Simulation summary

Q: What does r2SCAN+rVV10 give for an isolated Co adatom on Ir(100)?
A: The distance to the nearest Ir atom (at the easiest hop's saddle) is 2.34 Å, the height above the clean surface's outermost atom (at the easiest hop's saddle) is 1.88 Å, the Bader charge (at the easiest hop's saddle) is 0.48 e and the magnitude of its Hirshfeld spin moment (at the easiest hop's saddle) is 2.23 μB.

Task: estimate the DFT (PBEsol) result for a single Cu adatom on two layers of pseudomorphic Ir on Rh(111) (remark: the added element's arrangement is assumed).
Answer: distance to the nearest Ir atom (at its lowest site) 2.49 Å, height above the clean surface's outermost atom (at its lowest site) 1.94 Å, Bader charge (at its lowest site) 0.27 e, magnitude of its Hirshfeld spin moment (at its lowest site) 0.00 μB and energy in the hcp hollow less that in the fcc hollow 0.027 eV

Task: estimate the r2SCAN+rVV10 result for one Cu ad-atom on Cu(111) covered by 1.0 ML of pseudomorphic Ir (remark: probably depends on the cell's size; the added element's arrangement is assumed).
Answer: distance to the nearest Ir atom (at its lowest site) 2.49 Å, height above the clean surface's outermost atom (at its lowest site) 1.96 Å, Bader charge (at its lowest site) 0.37 e and magnitude of its Hirshfeld spin moment (at its lowest site) 0.00 μB